Task: estimate the WC result for fluorite-type AuIn2 (remark: doubtful).
Answer: density of states within about 0.4 eV of the Fermi level 0.311 states/eV per atom

Q: What does PBEsol give for hexagonal Zr6CoRu3Sn6 (P-6)?
A: The density of states within about 0.4 eV of the Fermi level is 0.517 states/eV per atom and the energy of mixing from Zr3Co2Sn3 and Zr3Ru2Sn3 in the P-62m structure is 3.654 meV/atom.

Task: estimate the PBEsol result for a neutral Te_Ti center in orthorhombic ordered Zr0.5Ti0.5AsTe (Imm2) (30 atoms/cell).
Answer: density of states within about 0.4 eV of the Fermi level 0.302 states/eV per atom

Task: estimate the PBEsol result for monoclinic Sc2Ir3Rh3B4 (P2/m).
Answer: density of states within about 0.4 eV of the Fermi level 0.421 states/eV per atom

Task: estimate the optPBE-vdW result for MnFe2Pt4Ni4 (Immm).
Answer: density of states within about 0.4 eV of the Fermi level 1.117 states/eV per atom, spin polarisation near the Fermi level -27.94 % and largest spin moment on one atom 3.437 μB

Q: What does HSE03 give for Ca substituting for Mg in Mg3Ir2CuIn3 (P-62m) (1 in 9)?
A: The density of states within about 0.4 eV of the Fermi level is 0.365 states/eV per atom.

Q: What does mBEEF give for a neutral Sc_In center in hexagonal Sc10In3Te3 (P-62m) (32 atoms/cell)?
A: The density of states within about 0.4 eV of the Fermi level is 0.871 states/eV per atom.

Task: estimate the rVV10 result for a neutral O_i center in rhombohedral Ag2RhCl6 (R-3) (36 atoms/cell).
Answer: density of states within about 0.4 eV of the Fermi level 0.775 states/eV per atom

Q: What does PBEsol give for a Ge_Ni center (site 2 of 3) in monoclinic Mn2Fe4Co3Ni3 (Pm) (sublattice concentration 1/12) (remark: doubtful)?
A: The density of states within about 0.4 eV of the Fermi level is 1.304 states/eV per atom, the spin polarisation near the Fermi level is 12.90 %, the net spin moment of the cell is 53.02 μB and the largest spin moment on one atom is 2.378 μB.

Q: What does HSE06 give for a neutral V_Sn center (site 1 of 4) in triclinic Sn2Ge5 (P1) (28 atoms/cell)?
A: The density of states within about 0.4 eV of the Fermi level is 0.195 states/eV per atom.

Q: What does r2SCAN+SOC give for orthorhombic CuNiIrS4 (Imma)?
A: The density of states within about 0.4 eV of the Fermi level is 0.458 states/eV per atom.

Task: estimate the PBEsol result for a neutral V_Ti center (site 1 of 2) in orthorhombic Ti2GaGe3 (Amm2) (54 atoms/cell).
Answer: density of states within about 0.4 eV of the Fermi level 0.391 states/eV per atom

Task: estimate the r2SCAN+SOC result for LaYSbBi (R3m).
Answer: density of states within about 0.4 eV of the Fermi level 0.157 states/eV per atom

Q: What does HSE12s give for a Ge_As center in monoclinic Sc4Sb2AsTe (P2/m) (sublattice concentration 1/4)?
A: The density of states within about 0.4 eV of the Fermi level is 0.233 states/eV per atom.

Q: What does r²SCAN give for orthorhombic ordered Ga0.5Al1.5NAs (Cmm2)?
A: The density of states within about 0.4 eV of the Fermi level is 0.135 states/eV per atom.

Q: What does HSE06 give for a neutral V_Pd center (site 1 of 2) in tetragonal Pd3Au (I4/mmm) (32 atoms/cell)?
A: The density of states within about 0.4 eV of the Fermi level is 0.909 states/eV per atom.